non-crystalline Al2O3 with 7.2 surface OH groups per square nanometer, MoCl5 adsorbed on a full inhibitor layer of (dimethylamino)dimethyl(3,3,3-trifluoropropyl)silane (bound by SiMe2(C2H4CF3)(NMe2) + H* → SiC5H10F3* + C2H7N; 1.8 per nm²), less one molecule per cell,, slab cell with a surface area of 1.11 nm² by r2SCAN+rVV10 (remark: not checked against measurements; one patch of a glass that a learned potential made; the slab has a lower form) => molecular E_ads, negative for exothermic adsorption -2.17 eV
clean (110) facet of W, reaction Hf(NMe2)4 → C8H23HfN4* + H* (by C-H scission; Hf(NMe2)4 = tetrakis(dimethylamido)hafnium) at a full inhibitor layer of benzoic acid (bound by PhCOOH → C7H5O2* + ½ H2; 2.0 per nm²), slab cell with a surface area of 1.48 nm² by optB88-vdW//r2SCAN+rVV10 (remark: not checked against measurements) => ΔETS (vs. separated reactants) -0.20 eV, activation barrier from the adsorbed state 0.86 eV, shift of the transition-state energy by the inhibitor, inhibited less uninhibited surface, each at its best site 2.72 eV, ΔE, separated reactants → adsorbed products -1.05 eV
non-crystalline HfO2 with 6.7 surface OH groups per square nanometer, reaction O-H* + HfCl4 → O-HfCl3* + HCl at a full inhibitor layer of CF3C2H4SH (bound by CF3C2H4SH + OH* → C3H4SF3* + H2O; 3.3 per nm²), slab cell with a surface area of 1.19 nm² by rev-vdW-DF2//r2SCAN+rVV10 (remark: not checked against measurements; one patch of a glass that a learned potential made) => ΔE, separated reactants → adsorbed products -0.47 eV
clean TiN (100) facet, reaction Ru(tmm)(CO)3 → Ru(tmm)(CO)2* + CO* (Ru(tmm)(CO)3 = tricarbonyl(trimethylenemethane)ruthenium) at a full inhibitor layer of iodoethane (bound by EtI → C2H5* + I*; 1.7 per nm²), slab cell with a surface area of 1.78 nm² by rev-vdW-DF2//r2SCAN+rVV10 (remark: not checked against measurements) => ΔE, separated reactants → adsorbed products -1.11 eV
clean (111) facet of Cu, reaction Ru(C6H6)(chd) → C12H13Ru* + H* (by C-H scission; Ru(C6H6)(chd) = (benzene)(1,3-cyclohexadiene)ruthenium), slab cell with a surface area of 0.88 nm² by rev-vdW-DF2//r2SCAN+rVV10 (remark: r2SCAN+rVV10 missed its lab check on barriers) => activation barrier from the adsorbed state 0.98 eV, ΔETS (vs. separated reactants) 0.31 eV
non-crystalline SiO2 with 4.1 surface OH groups per square nanometer, reaction O-H* + Ru(tmm)(CO)3 → O-Ru(CO)3(tmm·H)* (Ru(tmm)(CO)3 = tricarbonyl(trimethylenemethane)ruthenium) at a full inhibitor layer of benzoic acid (bound by PhCOOH + OH* → C7H5O2* + H2O; 3.4 per nm²), slab cell with a surface area of 1.45 nm² by rev-vdW-DF2//r2SCAN+rVV10 (remark: not checked against measurements; from a constrained structure, not a true saddle; one patch of a glass that a learned potential made; other bonds change too; the slab has a lower form) => ΔETS (vs. separated reactants) 2.79 eV, activation barrier from the adsorbed state 3.28 eV, shift of the transition-state energy by the inhibitor, inhibited less uninhibited surface, each at its best site 2.55 eV
bare Ru(0001), reaction Ru(EtCp)2 → C14H17Ru* + H* (by C-H scission; Ru(EtCp)2 = bis(ethylcyclopentadienyl)ruthenium) at a full inhibitor layer of butyl(dimethylamino)dimethylsilane (bound by SiMe2(nBu)(NMe2) → SiC8H20N* + ½ H2; 1.9 per nm²), 1.57 nm² cell by r2SCAN+rVV10 (remark: not checked against measurements; the inhibitors move aside, over an unknown barrier) => ΔE, separated reactants → adsorbed products -0.48 eV
hydroxylated m-ZrO2(-111) with 4.5 × 10¹⁴ bridging OH/cm², reaction Ru(acac)2(CO)2 → RuC12H14O6* (in which its C bonds to the surface's O; Ru(acac)2(CO)2 = bis(acetylacetonato)dicarbonylruthenium), in-plane cell area 1.33 nm², pressure of the gas 10 Pa by transition-state theory on ωB97M-V//r2SCAN+rVV10 (remark: r2SCAN+rVV10 missed its lab check on sticking probabilities; crowded by its periodic images; includes a rearrangement of the surface; the adsorbed molecule has a nearly broken bond; the saddle may be that of another motion; with estimated vibrations) => log10 of the site-normalized net reaction rate in s⁻¹ at 150 °C, with competing channels neglected -18.8, log10 of the site-normalized net reaction rate in s⁻¹ at 250 °C, with competing channels neglected -12.6, log10 of the site-normalized net reaction rate in s⁻¹ at 350 °C, with competing channels neglected -8.5, log10 of the site-normalized net reaction rate in s⁻¹ at 450 °C, with competing channels neglected -7.5